cubic chromium nitride was studied in r2SCAN, where its maximum eigenvalue of the hole effective-mass tensor equals 1.04 m₀, its energy separation to the next band at the valence band maximum equals 0.09 eV, its minimum CB to CB+1 separation ΔE_min around the CBM equals 0.00 eV and its closest approach in energy of the top valence band to the next lower band around the VBM equals 0.00 eV.